Simulation summary

Within LDA + Kubo-Greenwood on PBEsol geometries, random vacancies on the Hf sublattice of cubic hafnium nitride (Fm-3m) (concentration 6% on the hafnium sublattice, 2.9 per 100 sites overall, frozen ions, orientationally averaged) (remark: not checked against measurements) is found to have a ρ_0 of 15.3 micro-ohm cm and a specific residual resistivity of the defects ρ_0/c of 5.3 μΩ cm per % of sites. Within r²SCAN + Kubo-Greenwood on PBEsol geometries, randomly distributed substitutional Al on Sc sites in cubic scandium trialuminide (Pm-3m) (concentration 23% on the scandium sublattice, 5.8 per 100 sites overall, frozen ions, orientationally averaged) (remark: not checked against measurements) is found to have a ρ_0 of 41.3 micro-ohm cm and a specific residual resistivity of the defects ρ_0/c of 7.2 μΩ cm per % of sites. Within LDA + Kubo-Greenwood on PBEsol geometries, randomly placed Si atoms on Ti sites in TiSi2 (Fddd) (11.9 per 100 lattice sites, or 36% of the Ti sites, atoms at rest, averaged over directions) (remark: not checked against measurements; the lattice partly rebuilt itself on relaxing; a cell changed shape, which a film might not allow; not fully relaxed) is found to have a ρ_0 of 123 micro-ohm cm and a specific residual resistivity of the defects ρ_0/c of 10 μΩ cm per % of sites. Randomly placed Si atoms on Ta sites in TaC (Fm-3m) (2.9 per 100 lattice sites, or 6% of the Ta sites, atoms at rest, averaged over directions) was studied in PBEsol + Kubo-Greenwood (remark: not checked against measurements), where its ρ_0 equals 28.9 micro-ohm cm and its specific residual resistivity of the defects ρ_0/c equals 10 μΩ cm per % of sites.